First-principles data

At the r2SCAN+rVV10 level, Ba3YSe4 (Cmmm) shows a formation energy per atom of -2.26 eV atom⁻¹.
According to r2SCAN, ScIrAl (Pnma) has a formation energy per atom of -1.04 eV atom⁻¹.
At the r2SCAN+U shifted to the HSE06 gap level, Li2CoSi2O6 (Fdd2) shows a RI at 589 nm (along a) of 1.64, a refractive index nb at 589 nm of 1.62 and a c-axis refractive index at 589 nm of 1.63.
According to r2SCAN, FeNi5Pd2 (I4/mmm) has a compression modulus of 203 GPa.
At the r2SCAN level, Ba2CuAu (Pmc21) shows a mean Bader charge on barium atoms of 1.09 e, a mean Bader charge on copper atoms of -0.81 e and a mean Bader charge on gold atoms of -1.36 e.
According to HSE06, IrSiS (P21/c) has a calculated electronic band gap of 1.81 eV.
At the r2SCAN level, Cd4OS3 (Pmn21) shows a CBM effective mass of 0.15 m_e.
According to r2SCAN, Sr5Ga6O14 (P21/c) has a VB1–VB2 splitting of 0.00 eV.
According to r2SCAN, MgTaB4 (P6/mmm) has a mean Bader charge on magnesium atoms of 1.67 e, a mean Bader charge on tantalum atoms of 1.57 e and a mean Bader charge on boron atoms of -0.81 e.
According to r2SCAN, Ba2OF2 (Ibam) has an O quadrupolar coupling constant CQ (absolute value) of 1.10 MHz, a highest ν_NQR(O) of 0.324 MHz, a F-site Vzz of -0.31 ×10²¹ V/m² and an EFG asymmetry parameter η at the F site of 0.52.
According to r2SCAN, Ba8AuIn2 (C2/m) has a stiffness matrix element C11 of 23.4 GPa, a stiffness matrix element C12 of 12.5 GPa, a stiffness matrix element C13 of 9.0 GPa, a stiffness matrix element C22 of 29.7 GPa, a stiffness matrix element C23 of 10.9 GPa and a stiffness matrix element C33 of 24.7 GPa.
At the r2SCAN level, Rh2VAl (I4/mmm) shows an interband ε2 at 0.5 eV of 33, an interband ε2 at 0.75 eV of 36, an interband ε2 at 1 eV of 30, an interband ε2 at 1.25 eV of 22, an interband ε2 at 1.5 eV of 20 and an interband ε2 at 2 eV of 30.